Simulation summary

Crystal	Symmetry	System	Method	Remark	Result
monoclinic HfO2	P21/c	Sr on Hf's site next to interstitial Cu, in its lowest form at each charge	DD-r2SCAN	not checked against measurements	relaxation volume (charge +1, Fermi level at the valence band top) 20.6 Å³; relaxation volume (charge +1, Fermi level at the conduction band bottom) 21.9 Å³; slope of the formation energy with tensile biaxial strain in the (001) plane (charge +1, Fermi level at the valence band top) -400 meV/%; slope of the formation energy with tensile strain under uniaxial stress along [100] (charge +1, Fermi level at the valence band top) -200 meV/%
RuSi	Pm3̄m, no. 221	Iᵢ defect, ground-state site, kick-out geometry with I on the Si site, I neighbors: 8 Ru and 7 Si, matrix Si shifted off-lattice	r2SCAN meta-GGA	rough, from a coarse k-mesh	relaxation volume 38.4 Å³
α-Al₂O₃	-	(Hf_Al–Cl_O) defect complex, minimum-energy configuration at every charge state	DD-r2SCAN	the pair may not be bound; not checked against measurements	relaxation volume (charge +2, Fermi level at the valence band top) 21.1 Å³; relaxation volume (charge +2, Fermi level at the conduction band bottom) 37.2 Å³; slope of the formation energy with tensile biaxial strain in the (001) plane (charge +2, Fermi level at the valence band top) -456 meV/%; slope of the formation energy with tensile strain under uniaxial stress along [100] (charge +2, Fermi level at the valence band top, minimum over orientations) -199 meV/%; slope of the formation energy with tensile strain under uniaxial stress along [100] (charge +2, Fermi level at the valence band top, maximum over orientations) -140 meV/%
quartz (SiO₂)	P3₂21, no. 154	(Kᵢ–C_O) defect complex, minimum-energy configuration at every charge state	DD-r2SCAN	not checked against measurements	relaxation volume (charge 0) 29.9 Å³